DFT results

C1 Hf3 N2 Ti3 in P31m | r²SCAN+D3(BJ)-ATM | atomic volume: 14.1 Å^3/atom
Cr1 Ir4 in I4/m | optB88-vdW | density of states within about 0.2 eV of the Fermi energy: 0.933 states/eV per atom
Ge6SnSi3C6 in Pm, +2% biaxial strain in the (001) plane | PBEsol (remark: doubtful: the gap is so narrow that the bands may be inverted) | harmonic mean of the directional hole effective masses: 0.454 m_e
Bi1 Pd2 in Cmc2_1 | MACE-MPA-0 (machine-learned potential) | shear modulus (VRH average): 17.95 GPa | aggregate Young's modulus Y (VRH): 50.73 GPa | νH: 0.413 | longitudinal wave speed cL in a polycrystal: 3.177 km/s | transverse sound velocity vt of the polycrystalline aggregate: 1.222 km/s | Debye characteristic temperature from elastic data: 153.5 K
Ga in Fm-3m | LDA (remark: doubtful: it includes the strain energy of another functional's geometry) | ΔE (vs. Pa-3 phase): -19.02 meV per atom
Hf1 P4 Sr2 Zr1 in P-1 | r2SCAN | formation energy per atom: -1.23 eV atom⁻¹
Au1 Bi4 Cu1 In2 in P3m1, +0.5% biaxial strain in the (0001) plane | N12 | density of states within about 0.2 eV of the Fermi energy: 0.505 states/eV per atom
Hf1 Se4 V1 in P2_1/m, spins ferromagnetic | r²SCAN+D3(BJ) (remark: doubtful: it includes the strain energy of another functional's geometry) | formation energy per atom: -1.16 eV atom⁻¹
C14H18Br2N2Pd in P-1, at 6 GPa | r²SCAN+D3(BJ) | longest C–X distance (X = first-shell neighbor): 1.479 Å | relative volume change: -20.11 %
F3 P1 in Ama2 | rev-vdW-DF2 | atomic volume: 16.9 Å^3/atom
CoSbS3 in C2/m | r²SCAN+rVV10 | volumetric mass density: 4.614 g/cm³ | ⟨dNN⟩: 2.315 Å | lattice constant a: 6.145 Å | lattice parameter b: 10.57 Å | lattice parameter c: 6.428 Å | conventional unit-cell parameter β: 107.3 degrees
Li2ZnSi in F-43m | WC | formation energy per atom: -0.27 eV atom⁻¹